PBEsol predicts that α-Si3N4 has a cell length a of 7.775 Å, a lattice parameter c of 5.636 Å, a theoretical density of 3.158 g cm⁻³, a nearest-neighbor distance averaged over all atoms of 1.732 Å and a minimum distance from Si to any other atom of 1.726 Å. Experimentally, it has a = 7.8 Å (α, hexagonal) and a density of 3.17 g/cm³ (trigonal).